DFT results

Formula	Space group	Theory	Result
NaGaH₂	Pnma	DFT-r2SCAN	theoretical density 2.73 g/cm3; E_coh 2.36 eV/atom
Ba2MnFeO5	Aem2	DFT-r2SCAN	volume per atom 14.2 A^3/atom